Simulation summary

Ga₂Se₃ [#109] was studied in SevenNet-l3i5 (machine-learned potential), where its energy of formation equals -0.58 eV per atom. In experiments on Ga2Se3 (phase not stated), the formation enthalpy is -406 kJ/mol (298 K, emf cell).
Within MACE-MPA-0+D3(BJ) (machine-learned potential), InGa3AlAs2Sb3 [Cm] is found to have a volume of 27.2 Å³ per atom.
RbB₃S₅ [#1] (using the KB₃S₅ cell parameters) was studied in r2SCAN meta-GGA, where its static permittivity equals 5.6.
Within GGA-PBEsol, Mg₂Zn₂S₃Se [#156] (remark: without LO-TO splitting) is found to have a top optical phonon of 384 cm⁻¹.